PET-OMat-S (machine-learned potential) predicts that Ge6Si3C (I-4m2) has a Voigt–Reuss–Hill shear modulus of 52.76 GPa, a polycrystalline Young's modulus (Hill) of 128.7 GPa, an elastic tensor component C11 of 151.7 GPa, an elastic tensor component C12 of 29.71 GPa, an elastic tensor component C13 of 49.08 GPa and an elastic tensor component C33 of 129.8 GPa. PBE0-1/3 predicts that Be2NaP3Zn2 (C2/m, monoclinic) (ordering with R-3m symmetry, 67% of pairs unlike) has a median energy of optical excitations of 6.496 eV. DFT-r2SCAN predicts that CuMoF6 (R-3) (remark: doubtful: it includes the strain energy of another functional's geometry) has a ΔEf of -2.4 eV atom⁻¹. HLE17 gives Co2MoRh3 (P-6m2, hexagonal) a total magnetic moment per atom of 0.8 Bohr magnetons per atom. DFT-PBEsol gives Zr5In2N3 (R-3m) a cell volume per atom of 16 Å³/atom. DFT-PBEsol predicts that CsF2I (P6_3/mmc, hexagonal) has a static k value of 6. v2-sregTM predicts that YAg2Al2 (I4/mmm) has a near-Fermi-level density of states (DOS, window half-width ≈ 0.2 eV) of 0.501 states/eV per atom. rVV10 gives C13H10N4S5 (C2, monoclinic) a cell volume per atom of 12 Å³/atom. DFT-PBEsol predicts that GaO4V (Cmmm, orthorhombic) has a polycrystalline shear wave velocity of 4.202 km/s and a Debye temperature from elastic constants of 652.5 K. evGW0@r2SCAN predicts that BiCl6NS2 (Immm, orthorhombic) has a calculated band-gap energy of 2.9 eV. SCAN predicts that Ca3W2N6 (I4/mmm) (+2% biaxial strain in the (001) plane, other dimensions held) has a near-Fermi-level density of states (DOS, window half-width ≈ 0.4 eV) of 0.081 states/eV per atom. DFT-r2SCAN gives CoGe4La2Pt3 (P-4m2, tetragonal) (opposite spins on successive (110) layers) a calculated band-gap energy of 0.0 eV.